Simulation summary

According to r2SCAN, Ti2RuOs (311) (Fm-3m, cubic) has an E_vac − E_F of 3.63 eV. At the r2SCAN level, Mn3Ge (100) (P42/n, tetragonal) (slab: large) shows an E_ad of C using r²SCAN of 2.11 eV, an E_ad of O using r²SCAN of -1.48 eV and a r²SCAN adsorption energy difference ΔE_C* − ΔE_O* of 3.59 eV. According to r²SCAN+rVV10, Ta17Se3S4 (P4/nmm, tetragonal) has a magnetization M of 0.00 μB/atom. According to r2SCAN, MgGa4SnTe4I4 (P3m1, trigonal) has a crystal density of 4.91 g/cm3, an energy relative to the most stable decomposition products of 20 meV per atom and an E_coh per atom of 2.79 eV/atom. At the HSE06 level, Na7InCl8 (P4/mmm) shows a theoretical energy gap of 3.16 eV. At the r²SCAN+rVV10 level, BaLa3Sb2Te2 (P4/mmm, tetragonal) shows an E_f of -1.71 eV/atom. According to HSE06, K2GeAs2 (Ibam, orthorhombic) has a theoretical energy gap of 1.58 eV. At the r²SCAN+rVV10 level, KNaHgTe (F-43m) shows a theoretical energy gap of 1.73 eV. At the r2SCAN level, K2Sc6Se6S3 (P2/m, monoclinic) shows a shear modulus of 37 GPa and a tensile modulus of 92 GPa. According to r2SCAN, a (100)-oriented surface of Ca9Si4O16(O2) (P21/c, monoclinic) (remark: may be polar) has a γ_surf of 0.86 J m-2. At the DD-r²SCANH with spin-orbit coupling level, BaLuAuSe3 (Cmcm) shows a theoretical energy gap of 2.23 eV. Experiment gives CuGa2O4 (Fd-3m) a formation enthalpy of -1228 kJ/mol (298 K). According to HSE06, inverse spinel CuGa2O4 (Imma, orthorhombic) has an E_f of -1.59 eV/atom. According to HSE06, Cs4CaI6 (R-3c, rhombohedral) has a theoretical lowest direct bandgap of 4.90 eV. At the HSE06 level, LiCu2BeAlTe4 (Pnma, orthorhombic) shows a theoretical lowest direct bandgap of 1.51 eV. At the r²SCAN+U level, PrBi8Fe7(BO3)16 (R3) (remark: 4f moments left out) shows a largest atom-resolved magnetic moment of 4.07 μ_B, a spontaneous magnetization of 0.07 T and a ferromagnetic stabilization energy relative to the lowest competing magnetic order of -7 meV per magnetic atom. At the r2SCAN level, Na2MgPt3 (P63/mmc) shows a bulk modulus B of 98 GPa. According to r2SCAN, Sc6SiS5 (C2/m, monoclinic) has a magnetization M of 0.00 μB/atom. At the the study of doping limits (r²SCAN+rVV10, against HSE06's band edges) level, CdS2 (Pnnm) shows a VBM-referenced Fermi energy at the hole-doping limit of -0.74 eV and an E_CBM − E_pin for n-type doping of 0.68 eV. According to r²SCAN+rVV10, Mg2In3 (Cmmm, orthorhombic) has a bulk modulus B of 48 GPa. At the HSEsol level, Sr2La2NiO7 (C2, monoclinic) shows an E_f of -2.73 eV/atom. According to r2SCAN, Ba3Sr2BiCuTi5O18 (P3m1, trigonal) has a cell volume per atom of 12.6 A^3/atom. According to r²SCAN+rVV10, TcB3O8 (P21, monoclinic) has a bulk modulus B of 35 GPa. At the RPBE level, the (001) surface of ReAlSi (P4/nmm) (slab: large) shows a ΔE_H (RPBE) of -0.65 eV, a ΔE_Cl (RPBE) of -2.00 eV and a RPBE adsorption energy difference E_ads(H) − E_ads(Cl) of 1.35 eV. According to r²SCAN+rVV10, BaSe3S4 (P3, trigonal) has an E_f of -0.60 eV/atom.